polar HfO2 containing a three-coordinate vacancy with Δμ(O) set to −2 eV by VASP (HSE06 single points, Freysoldt) → thermal ionization energy of the first trapped electron 2.49 eV, defect relaxation energy for the first captured electron 1.24 eV, optical depth of the first trapped electron 3.72 eV, effective electron correlation energy U 0.486 eV, binding energy E_bind 0.000 eV